ordered In₀.₂₅Ga₀.₇₅Te₀.₂₅Se₀.₅S₀.₂₅ in Pm by HSE06+D3(BJ) (remark: doubtful: it includes the strain energy of another functional's geometry) -> mixing enthalpy with respect to Pm In₄TeSe₂S and Pm Ga₄TeSe₂S 27.74 meV per atom